| Crystal | Case | Functional | Distance between the Rh and C atoms of the bond being broken [Å] | MBO of the breaking Rh–C bond | Distance between the H and O atoms of the bond being broken [Å] | MBO of the breaking H–O bond | Interatomic distance R(Rh-O) of the incipient bond [Å] | Mayer bond order between the bond-forming Rh and O atoms |
|---|---|---|---|---|---|---|---|---|
| transition state of the gas-phase protolysis Rh(C2H4)2Cp + CH3C(O)OH → Rh(CH3C(O)O)(C2H4)2 + CpH | via the spin-singlet route | ωB97X-D3(BJ) | 2.30 | 0.75 | 1.26 | 0.42 | 2.11 | 0.36 |